First-principles data

* CuAgGa2Se4 (space group P1): r2SCAN cell volume per atom 23.6 Å3/atom
* Nb2CoCu (space group I4/mmm), +3% uniaxial strain along [110]: r²SCAN+rVV10 cell volume per atom 14.4 Å3/atom
* InBN2 (space group P-6m2): LDA cell volume per atom 14.2 Å3/atom
* GeSb2Te4 (space group R3m), +1.2% uniaxial strain along [11-20]: r²SCAN+rVV10 cell volume per atom 31.8 Å3/atom
* Hf2SnGeO8 (space group Immm): SevenNet-0 (machine-learned potential) cell volume per atom 11.9 Å3/atom
* Au5Cd4 (space group I4/mmm): r2SCAN cell volume per atom 18.8 Å3/atom
* CdAlSbSe (space group R3m): vdW-DF-cx cell volume per atom 29.2 Å3/atom
* matlockite-type GdOCl: SevenNet-l3i5 (machine-learned potential) cell volume per atom 17.8 Å3/atom